InNTi2 (11-20) surface (space group No. 160), 6.1 Å film / PET-MAD-S 1.6 (machine-learned potential) / surface energy 2.0 J/m²
Au2Nb (11-20) surface (space group No. 191), 11.6 Å film / r²SCAN / surface energy 1.9 J/m²
CuNiPd (110) surface (space group No. 107), 5.6 Å film / HSE06 (remark: doubtful: it includes the strain energy of another functional's geometry) / surface energy 1.1 J/m²
B8 magnesium telluride (11-20) surface, 12.5 Å film / HSE06 / surface energy 0.3 J/m²
Ga2InP2Sb (010) surface (space group No. 44), 8.2 Å film / optB88-vdW (remark: doubtful: it includes the strain energy of another functional's geometry) / surface energy 0.7 J/m²
NiRu2 (001) surface (space group No. 63), 4.2 Å film / HSE06 (remark: doubtful: it includes the strain energy of another functional's geometry) / surface energy 2.5 J/m²
GeNaP (10-10) surface (space group No. 186), 12.5 Å film / r2SCAN+rVV10 / surface energy 1.0 J/m²
D019 trinickel aluminide (0001) surface, 8.1 Å film / r²SCAN (remark: doubtful: it includes the strain energy of another functional's geometry) / surface energy 2.1 J/m²
GeY (100) surface (space group No. 62), 15.8 Å film / HSE06 (remark: doubtful: it includes the strain energy of another functional's geometry) / surface energy 1.6 J/m²
Al5P2Sb3 (100) surface (space group No. 119), 6.2 Å film / mBEEF (remark: doubtful: it includes the strain energy of another functional's geometry) / surface energy 0.8 J/m²
HfMoSi (10-10) surface (space group No. 189), 6.1 Å film / r²SCAN / surface energy 2.5 J/m²
Pb2CdSeTe2 (space group C2/m), (100) surface, 13.0 Å film / TM (remark: doubtful: it includes the strain energy of another functional's geometry) / surface energy 0.4 J/m²
Cu2S5Sr2U (010) surface (space group No. 12), 7.8 Å film / GGA-PBEsol / surface energy 0.8 J/m²
YPtGa4 (space group Cmcm), (110) surface, 8.1 Å film / r2SCAN+SOC (remark: doubtful: it includes the strain energy of another functional's geometry) / surface energy 1.2 J/m²
Mg2Pd (101) surface (space group No. 140), 4.2 Å film / MS-PBEl (remark: doubtful: it includes the strain energy of another functional's geometry) / surface energy 1.0 J/m²
Hg2MgTe3 (010) surface (space group No. 9), 6.9 Å film / PET-OMat-S+D3(BJ) (machine-learned potential) / surface energy 0.4 J/m²
HfZr2TiN4 (space group C2/m), (010) surface, 4.7 Å film / r²SCAN / surface energy 2.9 J/m²
AlCo5Ga4 (101) surface (space group No. 123), 5.6 Å film / HSE06 (remark: doubtful: it includes the strain energy of another functional's geometry) / surface energy 1.4 J/m²
CuFrO2 (100) surface (space group No. 63), 8.2 Å film / r2SCAN+D4 / surface energy 0.3 J/m²
Fe5Ni3PdPt (010) surface (space group No. 38), 3.6 Å film / SOGGA (remark: doubtful: it includes the strain energy of another functional's geometry) / surface energy 2.6 J/m²
As4BiLa5 (110) surface (space group No. 139), 12.4 Å film / r²SCAN / surface energy 0.6 J/m²
Cu4Pt5W (110) surface (space group No. 123), 3.9 Å film / PET-OMat-S (machine-learned potential) / surface energy 1.9 J/m²
Ag2Si4Y3 (010) surface (space group No. 12), 6.3 Å film / r²SCAN / surface energy 1.3 J/m²
L12 PtNi3 (space group Pm-3m), (111) surface, 4.2 Å film / HSE06 (remark: doubtful: it includes the strain energy of another functional's geometry) / surface energy 1.3 J/m²
Ge3IrSr (100) surface (space group No. 107), 8.9 Å film / SevenNet-0 (machine-learned potential) / surface energy 0.6 J/m²
NiPdSnTi (110) surface (space group No. 216), 4.4 Å film / GGA-PBEsol / surface energy 1.4 J/m²
Co4IrNi2 (11-20) surface (space group No. 160), 5.1 Å film / r²SCAN / surface energy 2.5 J/m²
Bi2O2S3Sr2 (010) surface (space group No. 12), 4.0 Å film / GGA-PBEsol / surface energy 0.5 J/m²
TaNi6Cu5 (space group P2/m), (001) surface, 18.4 Å film / HSE06 (remark: doubtful: it includes the strain energy of another functional's geometry) / surface energy 1.6 J/m²
BaIn2Te4 (101) surface (space group No. 125), 8.1 Å film / MACE-MPA-0 (machine-learned potential) / surface energy 0.3 J/m²
Cu3In (space group I4/mmm), (100) surface, 3.8 Å film / PET-OMat-S (machine-learned potential) / surface energy 1.1 J/m²
Li2BaSiTe4 (space group I-42m), (100) surface, 11.2 Å film / HSE06 / surface energy 0.3 J/m²